Simulation summary

Q: What does PBEsol give for BeCd3S2Se2 (R3m)?
A: The harmonic average of the effective mass of holes over crystal directions is 0.316 m0, the modulus of rigidity (Hill average) is 18.69 GPa, the VRH-averaged elastic modulus E is 50.82 GPa, the elastic modulus C11 is 83.03 GPa and the elastic modulus C12 is 43.99 GPa.

Q: What does HSE06+D3 give for hexagonal HgO (+0.75% biaxial strain parallel to (10-10)) (remark: doubtful)?
A: The harmonic average of the effective mass of holes over crystal directions is 1.655 m0.

Task: estimate the PBEsol result for ordered TlLiSe0.5Te0.5 (P4mm) (remark: doubtful: two programs disagree under PBEsol).
Answer: harmonic average of the effective mass of holes over crystal directions 0.483 m0

Q: What does rVV10 give for C4H5BrN2O (P-1)?
A: The harmonic average of the effective mass of holes over crystal directions is 3.110 m0.

Q: What does r2SCAN give for HfSi4C5 (R3m) (remark: doubtful)?
A: The harmonic average of the effective mass of holes over crystal directions is 0.709 m0.

Task: estimate the AK13 result for ZnAc2O4 (I4/mmm) (+1% biaxial strain parallel to (001)).
Answer: harmonic average of the effective mass of holes over crystal directions 0.777 m0

Q: What does r2SCAN give for ordered Sr0.5Ca0.5Ti2O5 (P1) (remark: doubtful)?
A: The harmonic average of the effective mass of holes over crystal directions is 3.779 m0.

Q: What does PBEsol give for SnPb5S3Te3 (Cm) (remark: doubtful: the gap is so narrow that the bands may be inverted)?
A: The harmonic average of the effective mass of holes over crystal directions is 0.152 m0.

Task: estimate the LDA result for MgAl2GeO6 (R-3).
Answer: harmonic average of the effective mass of holes over crystal directions 2.113 m0

Task: estimate the PBEsol+D3 result for CsNa2Sb (Fm-3m).
Answer: harmonic average of the effective mass of holes over crystal directions 0.214 m0, modulus of rigidity (Hill average) 10.89 GPa, VRH-averaged elastic modulus E 27.56 GPa, elastic modulus C11 41.06 GPa and elastic modulus C12 8.85 GPa

Task: estimate the LDA result for CB4Cl6O (R3m) (remark: doubtful).
Answer: harmonic average of the effective mass of holes over crystal directions 5.284 m0

Q: What does HSE06+D3 give for C2H9N4O4P (Cc) (remark: doubtful)?
A: The harmonic average of the effective mass of holes over crystal directions is 5.168 m0.

Q: What does r2SCAN give for CsSn2Br5 (I4/mcm) (+1.5% uniaxial strain along [110]) (remark: doubtful)?
A: The harmonic average of the effective mass of holes over crystal directions is 1.920 m0.

Q: What does PBEsol give for CuV2O6 (P-1) (uniaxial strain ∥ [001]: +2%) (remark: doubtful)?
A: The harmonic average of the effective mass of holes over crystal directions is 3.909 m0.

Q: What does TM give for anti-La2O3-type Mg3N2 (-3% biaxial strain parallel to (11-20))?
A: The harmonic average of the effective mass of holes over crystal directions is 0.431 m0, the energy relative to the unstrained structure is 14.01 meV atom⁻¹ and the average in-plane stress (σxx + σyy)/2 (tensile > 0) is -6.633 GPa.

Task: estimate the rMGGAC result for fcc Ar (Fm-3m) (at 4 GPa) (remark: doubtful).
Answer: harmonic average of the effective mass of holes over crystal directions 1.783 m0

Task: estimate the OFR2 result for ordered Sc0.8Ga0.2N (I-4m2).
Answer: harmonic average of the effective mass of holes over crystal directions 1.441 m0

Task: estimate the GLLB-SC result for SbAs3Se6 (P21/m).
Answer: harmonic average of the effective mass of holes over crystal directions 0.544 m0

Q: What does r2SCAN give for C12H12N2Te2 (P-1) (at a pressure of 4 GPa)?
A: The harmonic average of the effective mass of holes over crystal directions is 0.830 m0.

Task: estimate the r2SCAN result for Al4BNP4 (R3m).
Answer: harmonic average of the effective mass of holes over crystal directions 0.427 m0

Q: What does r²SCAN+D3(BJ) give for C3H5N9 (P-1) (+1.5% biaxial strain parallel to (001)) (remark: doubtful)?
A: The harmonic average of the effective mass of holes over crystal directions is 5.486 m0.

Q: What does mBJ give for BeCaO2 (I-42d)?
A: The harmonic average of the effective mass of holes over crystal directions is 1.918 m0.

Task: estimate the r2SCAN result for TlC4O2F2 (P-1) (+1.5% uniaxial strain along [010]) (remark: doubtful).
Answer: harmonic average of the effective mass of holes over crystal directions 2.778 m0

Q: What does PBEsol give for ZrPt3S8 (P-3m1) (remark: doubtful: the gap is so narrow that the bands may be inverted)?
A: The harmonic average of the effective mass of holes over crystal directions is 1.207 m0.

Q: What does rVV10 give for C15H10O2 (P-1)?
A: The harmonic average of the effective mass of holes over crystal directions is 2.256 m0.

Task: estimate the r2SCAN result for InVO4 (I41/a) (+4.5% shear strain between [100] and [001]) (remark: doubtful).
Answer: harmonic average of the effective mass of holes over crystal directions 1.894 m0

Q: What does PBEsol give for LuTaO4 (Cmc21) (uniaxial strain ∥ [001]: +1%)?
A: The harmonic average of the effective mass of holes over crystal directions is 1.885 m0, the energy relative to the unstrained structure is 0.738 meV atom⁻¹ and the uniaxial normal stress (compression negative) is 2.104 GPa.

Q: What does WC give for Zn3In2Se6 (R3)?
A: The harmonic average of the effective mass of holes over crystal directions is 0.293 m0.

Q: What does LDA give for ordered Ba0.5Sr0.5SeO4 (P-3m1) (remark: doubtful)?
A: The harmonic average of the effective mass of holes over crystal directions is 2.205 m0.

Task: estimate the PBEsol result for Cu4ScInAl2S4Se4 (C2).
Answer: harmonic average of the effective mass of holes over crystal directions 0.451 m0

Q: What does r2SCAN give for Y6WS12 (R-3) (-2.4% biaxial strain parallel to (0001))?
A: The harmonic average of the effective mass of holes over crystal directions is 0.645 m0, the energy relative to the unstrained structure is 11.33 meV atom⁻¹ and the average in-plane stress (σxx + σyy)/2 (tensile > 0) is -3.239 GPa.

Q: What does PBEsol give for Be2Si2BiAs3 (C2)?
A: The harmonic average of the effective mass of holes over crystal directions is 0.186 m0 and the median optical transition energy is 3.693 eV.